First-principles data

| crystal | space group | case | theory | remark | result |
|---|---|---|---|---|---|
| AgTeTl | No. 62 | - | PET-MAD-S 1.6 (machine-learned potential) | without LO-TO splitting | highest optical phonon frequency at Γ 129 1/cm |
| Al2CGeMg | No. 156 | - | r²SCAN | - | formation energy 0.08 eV/atom |
| CdPbSeTe | No. 156 | - | PBE | without LO-TO splitting | highest optical phonon frequency at Γ 158 1/cm |
| Pt4Se10Sn | - | freestanding sheet, strained +2% along both in-plane axes | PBEsol | - | average nearest-neighbor distance 2.523 Å; out-of-plane distance between the outermost atoms 2.940 Å; min. Se–1NN distance 2.504 Å; maximum distance from Se to its first-shell neighbors 2.728 Å |
| AlAsGa3Sb3 | No. 156 | - | PBE | - | lattice parameter along the a axis 4.309 Å; c 14.20 Å; ρ 4.918 g/cm3; average nearest-neighbor distance 2.616 Å |
| Nb2Se7TeW2 | No. 6 | - | r²SCAN+D3(BJ) | - | ρ 7.808 g/cm3; average nearest-neighbor distance 2.558 Å; lattice parameter along the a axis 5.904 Å; cell parameter along the b axis 3.408 Å; c 13.04 Å; lattice parameter β (conventional cell) 90.13 degrees |
| AsFe2PSe6 | No. 8 | - | MACE-MPA-0 (machine-learned potential) | doubtful: it includes the strain energy of another functional's geometry | formation energy -0.15 eV/atom |
| rutile TaO2 | P42/mnm | +2.25% shear strain between [001] and [100] | PBE | - | density of states N(E) averaged over approximately EF ± 0.2 eV 0.404 states/eV per atom; total energy per atom referenced to zero strain 2.007 meV/atom; shear component of the stress tensor 2.401 GPa |